Simulation summary

Formula & Space group & Method & Remark & Heat of formation [eV/atom] & experiment \\
\hline
cubic NiAl$_2$ & Fm$\bar{3}$m & OFR2 & - & -0.46 & - \\
Sc2SnTe4 & Cmmm & PBEsol & - & -0.85 & - \\
rhombohedral Ba$_2$CdCu & R3m & TPSS & doubtful: it includes the strain energy of another functional's geometry & -0.09 & - \\
monoclinic InGa$_2$NSb$_2$ & Cm & PET-OMat-S (machine-learned potential) & - & 0.05 & - \\
rhombohedral C$_7$Si$_9$ & R3m & PET-OMAD-S (machine-learned potential) & - & 0.45 & - \\
tetragonal AuSn & I4/mmm & RPA@r2SCAN & - & -0.04 & AuSn (NiAs type, P63/mmc): formation enthalpy = -30.1 kJ/mol (298 K) \\
orthorhombic zinc metasilicate (ZnSiO$_3$) & Ibam & WC & doubtful: it includes the strain energy of another functional's geometry & -2.26 & ZnSiO3 (phase not stated): formation enthalpy = -1262 kJ/mol, or -2.616 eV/atom \\
tetragonal Sr$_2$ZnO$_2$ClBr & I4mm & GAM & - & -1.97 & - \\
monoclinic Au$_3$Cu$_2$Ag & C2/m & PET-MAD-S 1.6 (machine-learned potential) & - & -0.01 & - \\
Nb4C3 & R3m & BEEF-vdW & doubtful: it includes the strain energy of another functional's geometry & -0.55 & - \\
trigonal YSc$_2$Al$_3$N$_6$ & P3m1 & LDA & - & -1.76 & - \\
tetragonal MgMnSi & P4/nmm & rSCAN & not the ground state; doubtful: it includes the strain energy of another functional's geometry & -0.25 & - \\
orthorhombic Ga$_4$PNSb$_2$ & Pmm2 & SevenNet-0 (machine-learned potential) & doubtful: it relaxed to a cell whose proportions differ from the given one's by over 8% & -0.07 & - \\
IrNiGe & P4/nmm & r2SCAN+rVV10 & - & -0.15 & - \\
tetragonal Ca$_2$RhLiN & P4/mmm & r2SCAN & - & -0.49 & - \\
monoclinic Hg$_2$Cu$_3$ & C2/m & MACE-MPA-0 (machine-learned potential) & - & 0.18 & - \\